First-principles data

the aqueous cleavage of the Si-Cl bond of SiCl3-Cl by HF2⁻, 3 further explicit waters, etchant at 1 mol/L, associative path
functional: PBE0-D3(BJ)/SMD//B3LYP-D4
remark: this method missed its lab check; the change with temperature is unreliable
log10 of the per-bond transition state theory rate in s⁻¹ at 80 °C in 1 M etchant: 3.8

gaseous As(OMe)2, name: dimethoxoarsenic
functional: ωB97M-V//ωB97X-D3(BJ)
contribution of arsenic 4p atomic orbitals to the molecular orbital holding the excess electron in the relaxed anion: 90 %
contribution of oxygen 2p atomic orbitals to the molecular orbital holding the excess electron in the relaxed anion: 5 %
RMS orbital radius of the additional electron in the relaxed negative ion: 1.8 Å

gaseous CH2I⁺, singlet, cation of: iodomethyl radical
functional: ωB97X-D3(BJ)
net atomic charge of carbon in the Hirshfeld scheme: 0.13 e
charge on each hydrogen atom by Hirshfeld partitioning: 0.14 e
net atomic charge of iodine in the Hirshfeld scheme: 0.60 e

reaction Mo((CH3)3CN)(NH)* → Mo((CH3)3CNH)N* on Mo/N-terminated β-Mo2N(001)
functional: harmonic transition-state theory on rev-vdW-DF2
remark: this method missed its lab check on barriers
log10 kr (s⁻¹) for the reverse reaction at 300 °C: -3.9